Simulation summary

Calculations on tetragonal TiTaCN [P4/mmm] with r2SCAN yield an enthalpy of formation of -1.22 eV atom⁻¹.

Calculations on half-Heusler ScAuSn [F-43m] with PET-OMAD-S (machine-learned potential) yield an enthalpy of formation of -0.83 eV atom⁻¹.

In the lab, LiNbO3 (hexagonal, R3c) shows a formation enthalpy of -1365.2 kJ/mol (298 K). With PBEsol, we obtain for ilmenite LiNbO₃ an enthalpy of formation of -2.65 eV atom⁻¹.

With RPBE, we obtain for CuNiAl3 [P3m1] (remark: doubtful: it includes the strain energy of another functional's geometry) an enthalpy of formation of -0.39 eV atom⁻¹.

With PET-OMat-S (machine-learned potential), we obtain for hexagonal SrCdGe [P-6m2] an enthalpy of formation of -0.42 eV atom⁻¹.

With r2SCAN, we obtain for rhombohedral VWCO [R3m] an enthalpy of formation of -0.77 eV atom⁻¹.

With PBE, we obtain for tetragonal In₄P₃As [P-4m2] an enthalpy of formation of -0.25 eV atom⁻¹.

With PET-OMAD-S (machine-learned potential), we obtain for B2NP [P3m1] an enthalpy of formation of -0.35 eV atom⁻¹.

With LDA, we obtain for ScInN2 [R3m] an enthalpy of formation of -1.10 eV atom⁻¹.

Calculations on rhombohedral HfWVC₂ [R3m] with SevenNet-0 (machine-learned potential) yield an enthalpy of formation of -0.48 eV atom⁻¹.

With vdW-DF-cx, we obtain for hexagonal Cu₂AgSn [P-6m2] an enthalpy of formation of 0.18 eV atom⁻¹.

Calculations on tetragonal HfZr₂AlN₄ [I-4m2] with SevenNet-l3i5 (machine-learned potential) yield an enthalpy of formation of -1.44 eV atom⁻¹.